Simulation summary

| formula | symmetry | method | remark | result |
|---|---|---|---|---|
| sodium lithium beryllium sulfide NaLi3Be2S4 | Cm | r2SCAN | - | static dielectric constant ε0 24.6 |
| MoCo4Rh2Ga | P4/mmm | PBEsol+SOC | - | D(E) averaged from about 0.4 eV below to about 0.4 eV above EF 1.163 states/eV per atom |
| sodium yttrium gallium sulfide Na2YGaS4 | I-4 | PBEsol | doubtful: it relaxed to a cell whose proportions differ from the given one's by over 8% | elastic modulus C11 63.08 GPa; elastic modulus C12 27.21 GPa; elastic modulus C13 26.19 GPa; elastic modulus C33 17.36 GPa; elastic modulus C44 9.14 GPa |
| Cu2S2SiTe2Zn | Fmm2 | r2SCAN | - | formation enthalpy -0.39 eV per atom |